First-principles data

Q: What does GGA-PBEsol give for CdPb2S2Se (C2/m) (remark: doubtful: the gap is so narrow that the bands may be inverted)?
A: The electron band mass is 0.18 m₀.

Task: estimate the GGA-PBEsol result for ZnMg7 (P-6m2) (uniaxial [1-100] strain of -0.5%).
Answer: computed bandgap 0.00 eV

Task: estimate the rev-vdW-DF2 result for SnH2F2 (C2/c) (at 2 GPa) (remark: doubtful: it relaxed to a cell whose proportions differ from the given one's by over 8%).
Answer: hole eff. mass (directional harmonic avg.) 0.856 m₀

Q: What does r²SCAN give for AlIn5P6 (Pm)?
A: The hole eff. mass (directional harmonic avg.) is 0.218 m₀.

Task: estimate the GAM result for In4CdAl3La4Mg4 (P-43m).
Answer: mean atomic volume 25.0 Å³/atom

Task: estimate the GGA-PBEsol result for NbHfCaNaO6 (F-43m) (using the NaSrHfNbO6 cell parameters) (remark: doubtful).
Answer: hole eff. mass (directional harmonic avg.) 1.479 m₀

Task: estimate the MACE-MPA-0 (machine-learned potential) result for CuAg2BaF8 (I-4) (under an applied pressure of 15 GPa).
Answer: mean atomic volume 12.4 Å³/atom

Task: estimate the r²SCAN result for AgLa5S8 (I-4).
Answer: mean atomic volume 23.7 Å³/atom

Task: estimate the r²SCAN result for CoPt2Ni3Si6 (P4mm) (+1% uniaxial strain along [110]).
Answer: mean atomic volume 12.6 Å³/atom

Q: What does PBEsol+SOC give for GaAgU (P63/mmc)?
A: The density of states within about 0.2 eV of the Fermi energy is 1.531 states/eV per atom, the maximum spin magnetic moment on a single atom is 2.330 Bohr magnetons and the maximum absolute site-resolved orbital moment m_orb is 1.212 Bohr magnetons.

Task: estimate the N12 result for SnPt6Co (P4/mmm).
Answer: enthalpy of formation -0.22 eV per atom

Q: What does HSE give for ludlamite H8Fe3P2O12 (remark: without LO-TO splitting)?
A: The highest Γ-point phonon frequency is 3457 cm^-1.

Q: What does HSE06+D3 give for C18H10S4 (P-1) (under an applied pressure of 8 GPa) (remark: doubtful: the cell isn't fully relaxed)?
A: The mean atomic volume is 9.2 Å³/atom.

Task: estimate the HSE result for ScIr2Hf (Fm-3m).
Answer: mean atomic volume 17.0 Å³/atom

Q: What does GGA-PBEsol give for Zn4Sr2GeSi3 (P-4m2) ((001)-plane biaxial strain: +1%)?
A: The density of states within about 0.2 eV of the Fermi energy is 0.207 states/eV per atom, the elastic strain energy is 1.645 meV/atom and the ⟨σ∥⟩ (tension positive) is 1.348 GPa.

Q: What does SevenNet-l3i5 (machine-learned potential) give for Ni2TaSi2 (I4/mmm)?
A: The lowest zone-center optical phonon frequency (negative if imaginary) is 107.7 cm^-1.

Q: What does PBEsol+D3 give for Rb2MgCdF6 (Fm-3m)?
A: The mean atomic volume is 14.9 Å³/atom.

Q: What does GGA-PBEsol give for La2AsPO8 (I-4) (uniaxial [100] strain of +2%)?
A: The computed bandgap is 4.19 eV.

Task: estimate the r²SCAN result for BaVSSe2 (Amm2) (no spin).
Answer: mean atomic volume 24.3 Å³/atom

Task: estimate the HSE result for LaGeNbO6 (P-31c).
Answer: enthalpy of formation -2.70 eV per atom

Q: What does HSE give for SrCaMg4Al4N8 (P1) (+2.25% biaxial strain in the (001) plane, other dimensions held)?
A: The average nearest-neighbour interatomic distance is 2.024 angstrom, the d_min(Sr–first shell) is 2.676 angstrom and the longest Sr bond length in the first coordination shell is 2.935 angstrom.

Task: estimate the DFT-LDA result for rocksalt gallium nitride ((110)-plane biaxial strain: -0.75%).
Answer: computed bandgap 0.58 eV
Experimentally, unstrained GaN (wurtzite, P63mc) has a band gap of 3.4 eV (at Γ).

Task: estimate the GGA-PBEsol result for Y8Te3 (C2/m) ((100)-plane biaxial strain: +1%).
Answer: density of states within about 0.4 eV of the Fermi energy 1.087 states/eV per atom, elastic strain energy 1.761 meV/atom and ⟨σ∥⟩ (tension positive) 0.977 GPa

Task: estimate the SevenNet-l3i5 (machine-learned potential) result for ZrCu2Te3 (P21/m) (remark: doubtful: it includes the strain energy of another functional's geometry).
Answer: enthalpy of formation -0.52 eV per atom